Calculated properties

compound & space group & system & method & remark & relative reduction in κ$_{ph}$ (300 K) [%] & excess thermal resistivity at 300 K [m K/kW] \\
\hline
4H-SiC & P6$_{3}$mc & substitutional Cu on the Si site (Cu$_{Si}$), 4H structure, hexagonal Si lattice site, charge-neutral, spin moment 3 μ$_{B}$ per defect, 1×10²⁰ defects per cm³, orientation-averaged & PBEsol (partly with r2SCAN force constants) + T-matrix and Boltzmann transport & the same calculation in r2SCAN missed its lab check; leaves out scattering by the defect's spin or reorientation; from a small supercell, whose images affect the defect strongly & 56 & 3.0 \\